Simulation summary

1. Sr4Dy4AgCu2AuTe6Se6 (space group Pm): Boltzmann equation in r²SCAN+rVV10 wave-like tunneling fraction of the lattice thermal conductivity at 300 K from r2SCAN with van der Waals corrections 35 %, highest-to-lowest directional ratio of lattice thermal conductivity κ_l at 300 K obtained by solving the BTE with r2SCAN force constants 2.09, lowest directional κ_L at 300 K (r2SCAN, phonon BTE) 0.38 W m⁻¹ K⁻¹, mode-averaged phonon linewidth normalized by frequency at 300 K in r2SCAN with van der Waals corrections 6.9 %, Tr(κ_L)/3 at 300 K from DFT (r2SCAN) and the Boltzmann transport equation 0.58 W m⁻¹ K⁻¹